Calculated properties

| Formula | Symmetry | System | Functional | Remark | Result |
|---|---|---|---|---|---|
| rutile GeO2 | - | zinc atom occupying a germanium lattice site, charge +1, spin 3/2, about C2h symmetry, nucleus: O with 2 Ge at 1.93 to 1.95 Å and 1 Zn at 2.06 Å, with the most spin, mean of 2 alike | HSE06 | - | isotropic ¹⁷O hyperfine coupling a -17.1 MHz; axial ¹⁷O hyperfine coupling b (A∥ = a + 2b) -41.6 MHz; quadrupole coupling eQVzz/h of ¹⁷O -11.9 MHz; field-gradient asymmetry η 0.59; net spin on the atom (in its Voronoi cell) 0.819 electrons; net s spin on the atom (in its PAW sphere) 0.012 electrons |
| zinc-blende GaAs | - | carbon atom occupying an arsenic lattice site neighboring a lithium interstitial, q = 0 | r2SCAN | - | Bader charge of Ga (mean over 3 atoms 2.1 Å from the defect's centre) 0.76 e; Bader charge of As (mean over 3 atoms 3.1 Å from the defect's centre) -0.82 e; Bader charge of Ga (one atom 3.2 Å from the defect's centre) 0.81 e; Bader charge of Ga (mean over 3 atoms 3.7 Å from the defect's centre) 0.63 e; Bader charge of As (mean over 4 atoms 4.1 Å from the defect's centre) -0.67 e; Bader charge of Ga (mean over 5 atoms 5.4 Å from the defect's centre) 0.66 e |
| amorphous oxide of In and Zn in the atomic ratio 1:3 | - | O atom (bonded to 2 In and 1 Zn; 2.57 Å from the defect) at interstitial H (charge +1; as a hydroxyl; nearest metals Zn at 2.4 Å, In at 2.5 Å, Zn at 2.5 Å, In at 2.6 Å and Zn at 3.0 Å) | HSE06 on r²SCAN geometries | such values missed their lab check; a learned potential made the glass | quadrupole coupling C_Q of ¹⁷O 4.94 MHz |
| F on S's site in free-standing monolayer MoS2 (2H) under 2% biaxial tension | - | - | r²SCAN+rVV10 | not checked against measurements | formation energy when neutral (from F2 gas and α-S) -0.59 eV |
| surface reaction H2O2* → OOH* + H* over Ir(111) at a Me-amd coverage of 2.5 per nm² | - | 1.61 nm² cell, Me-amd: N,N'-dimethylacetamidinate | optB88-vdW//rev-vdW-DF2 | the same calculation in rev-vdW-DF2 missed its lab check on clean surfaces' barriers | activation barrier from the adsorbed reactant 0.48 eV |
| Pt2Si | I4/mmm | freestanding nanowire (growth direction [001], diameter 0.45 nm), 6 atoms per unit cell, composition Pt4Si2 | PBEsol on rescaled r²SCAN geometries | not checked against measurements; partly reconstructed from the ideal cut | excess energy over the bulk crystal (0 K) 1.579 eV/atom; excess energy per nominal surface area (0 K) 1.83 J/m² |
| one Ni adatom on the Al(111) surface biaxially compressed by 3% | - | - | r²SCAN+rVV10 | - | energy change on exchange with a surface atom -1.233 eV |
| vapor-phase conversion of RhHF5 and AlH3 into RhH2F4 and AlH2F by exchange of ligands | - | - | ωB97X-D3(BJ) | - | Al-F distance (new bond in the second product) 1.66 Å; Al-F Mayer bond order (new bond in the second product) 1.08; Hirshfeld charge on the Al in the second product 0.61 e |
| c-Si | - | substitutional sulfur dopant neighboring a fluorine interstitial, charge 0, spin 1/2, about Cs symmetry, nucleus: Si with 1 F at 1.62 Å and 3 Si at 2.32 to 2.33 Å, 4.42 Å from the atom with the most spin | HSE06 | probably depends on the cell's size; sensitive to the k-mesh | net spin on the atom (in its Voronoi cell) 0.020 electrons; net s spin on the atom (in its PAW sphere) 0.002 electrons; net p spin on the atom (in its PAW sphere) 0.003 electrons; net d spin on the atom (in its PAW sphere) 0.001 electrons |
| reaction of SiH(CH3)3 with PH3 to form CH3Si(CH3)2PH2 and H2 in the gas phase | - | - | transition-state theory with Eckart tunneling on r²SCAN-D4//ωB97X-D3(BJ) | the same calculation in ωB97M-V missed its lab check on rates | log10 of the rate constant in cm³ molecule⁻¹ s⁻¹ (100 °C, high-pressure limit) -44.1; log10 of the rate constant in cm³ molecule⁻¹ s⁻¹ (200 °C, high-pressure limit) -37.9; log10 of the rate constant in cm³ molecule⁻¹ s⁻¹ (300 °C, high-pressure limit) -33.6; log10 of the rate constant in cm³ molecule⁻¹ s⁻¹ (400 °C, high-pressure limit) -30.5 |
| oxygen vacancy in amorphous In–Sc–O (In:Sc = 5:1) | - | 5 sites averaged, 3 In and 1 Sc around the O site | HSE06 | a learned potential made the glass; not checked against measurements; the RPA puts such levels lower in energy; leaves out sites that trap nothing; at some sites another trap is over 1 eV lower | transition level below conduction band (+2/0, after any downhill hop at each charge) -0.76 eV |
| Si–O bond cleavage in Si(OH)3-OGe(OH)3 (a cluster model of SiGe oxide) by H3PO4 and H3O⁺ in aqueous solution | - | extra explicit H2O: 3, etchant: 1 mol/L, preassociated, mechanism: associative | LC-ωPBE-D3(BJ)/SMD//B3LYP-D4 | this method missed its lab check; the change with temperature is unreliable | log10 of the Eyring rate per bond in s⁻¹ (80 °C, 1 mol/L of preassociated etchant) 2.6; log10 of the Eyring rate per bond in s⁻¹ (160 °C, 1 mol/L of preassociated etchant) 2.3 |
| amorphous oxide of In and Ga in the atomic ratio 3:1 | - | O atom (bonded to 3 In; 4.00 Å from the defect) at interstitial H (charge +1; as a hydroxyl; nearest metals Ga at 2.4 Å, In at 2.6 Å, In at 2.7 Å, In at 2.8 Å and In at 3.1 Å) | r2SCAN | such values missed their lab check; a learned potential made the glass | quadrupole coupling C_Q of ¹⁷O 6.72 MHz; field-gradient asymmetry η 0.44 |
| clean Co(0001) surface | - | N atom (in CH3N; bonded to C, and to 3 Co of the surface) of the adsorbed product of the step NMe2* → NMe* + CH3* (earlier: NMe2 is adsorbed alone), at a coverage of 1.19/nm² | PBEsol ΔSCF on r²SCAN+rVV10 geometries | its lab check passed, but had no case like this; the product may have lower forms | core-level N 1s binding energy (from the Fermi level, calibrated to one measured line) 397.31 eV |
| CoSi2 | Fm-3m | - | r2SCAN | - | bulk modulus (uniform strain with no internal relaxation) 198 GPa |
| gas-phase dissociative electron attachment e⁻ + GaMePh → GaPh⁻ + CH3 | - | - | CCSD(T)//ωB97X-D3(BJ) | not checked against measurements | thermochemical threshold energy at 0 K 1.16 eV |
| the gas-phase protolysis HfCl4 + PH3 → Hf(PH2)Cl3 + HCl | - | - | transition-state theory with Eckart tunneling on ωB97M-V//ωB97X-D3(BJ) | this method missed its lab check on rates | log10 of the rate constant in cm³ molecule⁻¹ s⁻¹ (100 °C, high-pressure limit) -34.1; log10 of the rate constant in cm³ molecule⁻¹ s⁻¹ (200 °C, high-pressure limit) -29.5; log10 of the rate constant in cm³ molecule⁻¹ s⁻¹ (300 °C, high-pressure limit) -26.5; log10 of the rate constant in cm³ molecule⁻¹ s⁻¹ (400 °C, high-pressure limit) -24.3 |
| gaseous NbCl5(C2H4) | - | name: pentachloro(ethylene)niobium | B2GP-PLYP-D3(BJ)//ωB97X-D3(BJ) | not checked against measurements | vertical ionization energy 10.60 eV; adiabatic ionization energy (the cation is rearranged) 9.24 eV; vertical electron affinity 2.62 eV; adiabatic electron affinity 3.06 eV; anion vertical detachment energy 3.27 eV |
| 2×1-reconstructed Ge(100) slab with both atoms of every dimer singly Cl-terminated | - | Ru atom (in O4Ru; bonded to 4 O) of reacted RuO4 (inserted into a surface bond), at a coverage of 0.78/nm² | r²SCAN ΔSCF on r²SCAN+rVV10 geometries | not checked against measurements; other products may be lower; less sure for a transition metal in a compound | initial-state part of the Ru 3d5/2 shift (relative to Ru bonded to 4 O in gaseous RuO4) -4.19 eV |
| polar o-phase (Pca21) Hf0.5Zr0.5O2 (111) layer between two grounded Ir (111) contacts | - | 6 cation planes thick, ordered alloy, fcc Ir strained to fit the film, abrupt single-domain model, polarization counted from cubic fluorite, with 1/2 F added for each outermost cation at its top interface | PBEsol with a finer k-mesh on r²SCAN+rVV10 geometries | not checked against measurements | energy difference between the polarities (polarized up minus down) -0.44 J/m² |
| wurtzite GaN | P63mc | boron atom occupying a gallium lattice site neighboring a nitrogen vacancy defect, charge +3, Cs symmetry, local vibrational mode: the 3rd highest of 9, mostly of atoms other than the defect's B | r2SCAN | - | share of the mode's kinetic energy (on an N 1.53 Å from the defect's B) 0.35; share of the mode's kinetic energy (on an N 1.52 Å from the defect's B, the higher in share of 2 such) 0.29; share of the mode's kinetic energy (on an N 1.52 Å from the defect's B, the lower in share of 2 such) 0.29 |
| amorphous Ga-Zn oxide (Ga:Zn = 1:2) | - | O atom (neighbours Ga at 1.93 Å (which has 4 O), Zn at 1.95 Å (4 O), Zn at 2.00 Å (4 O), Zn at 2.11 Å (5 O); 1.43 Å from the defect) at an O vacancy (charge +2; the missing O was bonded to 1 Ga and 3 Zn; nearest metals Ga at 1.8 Å, Zn at 2.2 Å, Zn at 2.3 Å, Zn at 2.3 Å and Zn at 3.1 Å), 1 eV broadening, energy scale calibrated to ZnO's measured peak | r²SCAN with a full core hole | such values missed their lab check; a learned potential made the glass | onset of the O K-edge absorption (where the cross-section reaches 0.25 Mb) 532.52 eV; centroid of the O K-edge absorption (over 528 to 548 eV) 538.72 eV; peak energy of the O K-edge absorption (1st of 4 peaks) 533.8 eV; peak energy of the O K-edge absorption (2nd of 4 peaks) 535.8 eV; peak energy of the O K-edge absorption (3rd of 4 peaks) 538.3 eV; peak energy of the O K-edge absorption (4th of 4 peaks) 543.5 eV |
| Sn atom dissolved interstitially in amorphous W36Si14N50 | - | starting positions at the largest voids, after relaxation, mean over sites | r2SCAN | a learned potential made the glass | Bader charge of Sn (at the easiest hop's saddle) 1.09 e; Bader volume of Sn (at the easiest hop's saddle) 18.4 Å³; magnetic moment of Sn (at the easiest hop's saddle) 0 μB; distance from Sn to its nearest atom (at the easiest hop's saddle) 2.20 Å |
| α-cristobalite SiO2(101) with a single-silanol density of 4.9 nm⁻² | - | reaction O-Sn(tBu)(NMe2)2* + H2O → O-Sn(tBu)(NMe2)(OH)* + HNMe2 (co-reactant's ligand exchange; following O-H* + Sn(tBu)(NMe2)3 → O-Sn(tBu)(NMe2)2* + HNMe2; the grafted Sn is bonded to one O of the surface), simulation cell of area 1.63 nm² | r²SCAN+rVV10 | - | length of the new Sn-O bond in the product 2.03 Å; length of the new H-O bond in the product 0.98 Å |